Computed values

harmonic transition-state theory on rev-vdW-DF2 run on the reaction Rh(acac)(CO)2* + O* → Rh(CO)2* + CH3C(O)2CHC(CH3)O* on Rh(100), acac: acetylacetonate (remark: this method missed its lab check on barriers; only an estimate, as no saddle converged) finished: 200 °C forward rate constant per site at unit coverages, log10(k/s⁻¹) = -14.8, 300 °C forward rate constant per site at unit coverages, log10(k/s⁻¹) = -9.9, 400 °C forward rate constant per site at unit coverages, log10(k/s⁻¹) = -6.5, log10 of the reverse rate coefficient in s⁻¹ per surface site at 300 °C, for unit coverages of the reacting species = -3.1
harmonic transition-state theory on r2SCAN+rVV10//rev-vdW-DF2 run on reaction Ru(acac)2(CO)2* + O* → Ru(acac)(CO)2* + CH3C(O)2CHC(CH3)O* on Ru(0001) precovered with 7.5 O per nm², 1.59 nm² cell, acac: acetylacetonate (remark: the same calculation in rev-vdW-DF2 missed its lab check on clean surfaces' barriers; the barrier may be too low, as DFT didn't follow the whole path; DFT didn't follow the whole path; may be too fast, as any rise to the separated fragments isn't counted) finished: 200 °C forward rate constant per site at unit coverages, log10(k/s⁻¹) = -12.1, 300 °C forward rate constant per site at unit coverages, log10(k/s⁻¹) = -7.7, 400 °C forward rate constant per site at unit coverages, log10(k/s⁻¹) = -4.6
harmonic transition-state theory on RPBE//rev-vdW-DF2 run on CH₃CHCH₂(ads) → CH₃CHCH(ads) + H(ads) on the Ir(100) surface finished: log10 k_fwd (s⁻¹) at 200 °C = 10.2, log10 k_fwd (s⁻¹) at 300 °C = 10.7, log10 k_fwd (s⁻¹) at 400 °C = 11.1, log10 of the reverse rate coefficient in s⁻¹ per surface site at 300 °C, for unit coverages of the reacting species = 7.8, reactive sticking coefficient at 300 °C (log10) = -1.1